Simulation summary

Task: estimate the r2SCAN meta-GGA result for a neutral vacancy on the scandium sublattice (V_Sc) in Zr2Sc2N3 (C2/m) (at the Sc-rich extreme).
Answer: formation energy E_f 4.42 eV

Task: estimate the r2SCAN meta-GGA result for a neutral vacancy on the lanthanum sublattice (V_La) in SnCuLa (P63/mmc) (at the La-rich extreme).
Answer: formation energy E_f 4.10 eV

Task: estimate the r²SCAN+rVV10 result for a neutral vacancy on the cadmium sublattice (V_Cd) in ordered Cd0.5Zn0.5Te (R3m) (at the Cd-rich extreme).
Answer: formation energy E_f 2.37 eV

Q: What does r2SCAN meta-GGA give for a neutral vacancy on the tellurium sublattice (V_Te) in Pd8Te (I4/mmm) (at the Te-rich extreme)?
A: The formation energy E_f is 2.49 eV.